First-principles data

LaCoPoO6 in P312, (11-20) surface, 5.2 Å film / optPBE-vdW / largest spin moment on one atom: 1.152 μB
KNaGdTaO5 in P4/nmm / GGA-PBEsol / largest spin moment on one atom: 6.883 μB
BaCoS2O8 in C2/m, monoclinic / r2SCAN+rVV10 / largest spin moment on one atom: 2.664 μB
Bi6Sb6O6AsS11 in Cmm2, orthorhombic / r2SCAN+D3(BJ) (remark: doubtful) / largest spin moment on one atom: 0.047 μB
LaIrSbO6 in P312, trigonal / HSE12s / largest spin moment on one atom: 0.798 μB
NiTaO4 (110) in I41md, tetragonal, thickness t = 4.6 Å / SOGGA / largest spin moment on one atom: 0.742 μB
GdO2 in C2/m, monoclinic / HISS / largest spin moment on one atom: 6.924 μB
YMnGeO5 in P-1, triclinic / r²SCAN / largest spin moment on one atom: 3.365 μB
Ca2RhF8 in C2/m, (001) surface, 8.5 Å film / r2SCAN+D3(BJ) / largest spin moment on one atom: 0.622 μB
Ti4Pt4GeSi3 in R3m, rhombohedral, V_Ti^{0} (site 1 of 4), 36-atom host supercell / r²SCAN / largest spin moment on one atom: 0.153 μB
EuFeO3 (100) in Pnma, orthorhombic, thickness t = 8.0 Å / HISS (remark: not the ground state) / largest spin moment on one atom: 5.989 μB
Rb2MnHgCl6 (100) in Fm-3m, cubic, thickness t = 10.8 Å / r²SCAN (remark: not the ground state) / largest spin moment on one atom: 4.494 μB
Zr2CoS4 (010) in Cm, monoclinic, thickness t = 8.9 Å / HSE12s / largest spin moment on one atom: 1.914 μB
Y2C3N6 in R-3c, rhombohedral, Ti_Y, site fraction 1/8 / r²SCAN (remark: doubtful: the run may have ended in a false, metastable or unconverged electronic or spin state) / largest spin moment on one atom: 0.775 μB
Sr2Ag2NiO2Se2 in I4/mmm, (100) surface, 5.9 Å film / HSE / largest spin moment on one atom: 1.716 μB
CuB2C8N8 in C2/m, monoclinic, isolated sheet, layer number N = 1 / HSE06+D3 / largest spin moment on one atom: 0.793 μB